First-principles data

| Compound | Symmetry | Method | Result |
|---|---|---|---|
| HfTaFe2 intermetallic | Fm-3m | r²SCAN | Fermi-level DOS including spin-orbit effects 0.60 per eV per atom; spin-orbit-corrected cohesive energy E_coh 5.78 eV atom⁻¹ |
| Cs2AsOF5 | I4mm | r²SCAN | theoretical band gap E_g 4.21 eV |
| Pb3Ga3Ge2SbO14 | P321 | r²SCAN | m_n* parallel to the (001) plane 0.49 m_0; electron effective mass along [001] 0.66 m_0 |
| ScVPt2Sn2 intermetallic | Pmn21 | r²SCAN | total magnetic moment per atom 0.00 Bohr magnetons per atom |
| NaAcOSe | P4/nmm | r2SCAN+SOC | magnitude of the valence-band spin splitting 0.00 meV; spin-splitting parameter α of the valence band 0.00 eV Å; spin splitting of the conduction band 0.00 meV; spin-splitting coefficient α_CB 0.00 eV Å |
| RbKAgAs | Ama2 | r2SCAN+rVV10 | K quadrupolar coupling magnitude 1.63 MHz; highest nuclear quadrupole resonance frequency of potassium 0.818 MHz; EFG tensor eigenvalue V_zz for Ag -20.7 ×10²¹ V/m²; η_Q(Ag) 0.17; EFG tensor eigenvalue V_zz for As -6.80 ×10²¹ V/m²; η_Q(As) 0.72 |
| Li2PoO3 | Cmme | r2SCAN+SOC | magnitude of the valence-band spin splitting 0.00 meV; spin-splitting parameter α of the valence band 0.00 eV Å; spin splitting of the conduction band 0.00 meV; spin-splitting coefficient α_CB 0.00 eV Å |
| Ti4Ni3Pd2 intermetallic | C2/m | r²SCAN | elastic tensor component C44 83.8 GPa; elastic tensor component C55 58.1 GPa; elastic tensor component C66 70.2 GPa; elastic tensor component C15 13.7 GPa; elastic tensor component C25 -6.1 GPa; elastic tensor component C35 -21.8 GPa |